DFT results

amorphous Ga-Zn oxide (Ga:Zn = 2:1), Ga atom (bonded to 4 O; 3.12 Å from the defect) at an O vacancy (charge 0; the missing O was bonded to 2 Ga and 1 Zn; nearest metals Zn at 1.6 Å, Ga at 1.7 Å, Ga at 2.4 Å, Ga at 3.1 Å and Ga at 3.2 Å) by r²SCAN (remark: not checked against measurements; a learned potential made the glass; with the core hole its sign may differ) -> ΔEB(Ga 1s, initial state) with respect to the pristine-film Ga average 0.25 eV, initial-state ΔBE(Ga 1s) vs. the same atom without the defect 0.05 eV